{"compound": "α-Al2O3", "space_group": "R-3c", "system": "vacancy on the aluminum sublattice neighboring a hafnium-on-aluminum substitution, charge -3, spin 1/2, about C1 symmetry, nucleus: Al with 6 O at 1.81 to 2.03 Å, 3.57 Å from the atom with the most spin", "method": "r²SCAN on HSE06 geometries", "remark": "the sign means little, as η is near 1", "aluminum-27 nuclear quadrupole coupling eQV_zz/h [MHz]": -4.62}
{"compound": "wurtzite AlN", "space_group": "P63mc", "system": "Zn on Al's site next to a vacancy of Al, charge -1, spin 3/2, about Cs symmetry, nucleus: Al with 4 N at 1.86 to 1.89 Å, 5.02 Å from the atom with the most spin, mean of 2 alike", "method": "r²SCAN on HSE06 geometries", "aluminum-27 nuclear quadrupole coupling eQV_zz/h [MHz]": -2.83, "local spin population from Voronoi analysis [electrons]": -0.002}